DFT results

* BaSrNBr (#160): r²SCAN+rVV10 shifted to the HSE06 gap long-wavelength index of refraction 2.21, ε_inf 4.90, n at 589 nm 2.36, long-wavelength refractive-index anisotropy 0.024, refractive-index anisotropy at 589 nm 0.042, Abbe number 9.1
* Sr₂AgAu₃Ga₄ (#115): r²SCAN average volume per atom 21.4 Å^3/atom
* La₄Mg₃ (#139): r²SCAN absorptive part of the interband relative permittivity at 3 eV 7.3, absorptive part of the interband relative permittivity at 5 eV 2.7
* Ca2AgCoF8 (Cmmm): r²SCAN+U modulus of elasticity in shear 23.8 GPa, elastic modulus (E) 64.2 GPa, Poisson's coefficient ν 0.35, density 3.81 g/cm³, K 69.1 GPa, elastic anisotropy (universal index) 3.5
* SrPtSn2Si (I4mm): r²SCAN worst-axis resistivity scaling figure of merit ρ0 × λ 24.6 ×10⁻¹⁶ Ω m²
* Zr₃NbV₈ (#160): r²SCAN mean Bader basin volume V_Bader of Zr 16.2 Å^3, mean Bader basin volume V_Bader of Nb 19.1 Å^3, mean Bader basin volume V_Bader of V 16.3 Å^3
* La₇Ir₃ (#186): r²SCAN electron occupation of the 5d subshell per lanthanum atom 2.2, lanthanum 5d band centre (filled states only, Fermi level at zero) -1.76 eV, electron occupation of the 4f subshell per lanthanum atom 0.2, lanthanum 4f band centre (filled states only, Fermi level at zero) -1.83 eV, electron occupation of the 5d subshell per iridium atom 8.0, iridium 5d band centre (filled states only, Fermi level at zero) -2.61 eV
* YRu₄Sb₁₂ (#204), Ru-99 Mossbauer data: r²SCAN Ru Mössbauer isomer shift with respect to ruthenium metal -0.49 mm/s, Ru quadrupole coupling constant 0.48 mm/s, Vzz at the Ru nucleus 6.25 ×10²¹ V/m², EFG asymmetry parameter η at the Ru site 0.00
* La₅IrS₄ (#87): r²SCAN+rVV10 elastic stiffness constant C11 142 GPa, elastic stiffness constant C12 67.7 GPa, elastic stiffness constant C13 40.7 GPa, elastic stiffness constant C33 122 GPa, elastic stiffness constant C44 27.6 GPa, elastic stiffness constant C66 33.7 GPa
* Na6HCl5 (C2/m): r²SCAN density-of-states mass of conduction electrons 2.6 mₑ, 300 K effective density of conduction-band states NC 1.1e+20 cm⁻³, energy separation to the next conduction band 0.89 eV, mh 8.7 mₑ, valence-band density-of-states effective mass 9.7 mₑ, hole effective density of states (Nv) at room temperature 7.6e+20 cm⁻³
* CrB-type VB: r²SCAN unscreened plasma frequency 4.13 eV, RMS Fermi velocity 4.52 ×10⁵ m/s, resistivity–mean free path product (ρλ) 13.5 ×10⁻¹⁶ Ω m², ωp,min 3.51 eV, largest principal plasma frequency 4.44 eV, ρλ product along the best axis 11.9 ×10⁻¹⁶ Ω m²
* Co₂Pd (#139): r²SCAN absorption cross section per unit volume of a small sphere in water from 400 to 700 nm 16 μm²/μm³, absorption cross section per unit volume of a small sphere in water from 700 to 1350 nm 3.9 μm²/μm³